[transition-state theory on ωB97M-V//r2SCAN+rVV10] (111) surface of silicon with one H atop every top-layer Si atom, etch step (*Si)3SiH + MeOH(g) → (*Si)3Si(OCH3) + H2(g) (MeOH replacing H), in-plane supercell area: 1.15 nm2 (remark: r2SCAN+rVV10 missed its lab check on barriers): log10 of the rate in s⁻¹ at which a free site reacts over the barrier with the gas at 1 Torr, 25 °C = -21.4, log10 of the rate in s⁻¹ at which a free site reacts over the barrier with the gas at 1 Torr, 250 °C = -11.6, log10 of the rate in s⁻¹ at which a free site reacts over the barrier with the gas at 1 Torr, 600 °C = -6.2, base-10 logarithm of the forward rate constant in s⁻¹ at 25 °C, with the adsorbed state as the initial state = -14.1, base-10 logarithm of the forward rate constant in s⁻¹ at 250 °C, with the adsorbed state as the initial state = -3.2
[transition-state theory on HSE06-D3(BJ)//r2SCAN+rVV10] OH-terminated α-quartz SiO₂(0001) (9.7 geminal silanols/nm²), etch step (*O)2Si(OH)2 + HF(g) → (*O)SiF(OH)2 + *OH (HF breaking the Si-O back bond), in-plane supercell area: 1.44 nm2 (remark: r2SCAN+rVV10 missed its lab check on barriers): log10 of the rate in s⁻¹ at which a free site reacts over the barrier with the gas at 1 Torr, 25 °C = -17.5, log10 of the rate in s⁻¹ at which a free site reacts over the barrier with the gas at 1 Torr, 250 °C = -9.0, log10 of the rate in s⁻¹ at which a free site reacts over the barrier with the gas at 1 Torr, 600 °C = -4.4, base-10 logarithm of the forward rate constant in s⁻¹ at 25 °C, with the adsorbed state as the initial state = -15.8, base-10 logarithm of the forward rate constant in s⁻¹ at 250 °C, with the adsorbed state as the initial state = -3.6, base-10 logarithm of the forward rate constant in s⁻¹ at 600 °C, with the adsorbed state as the initial state = 2.9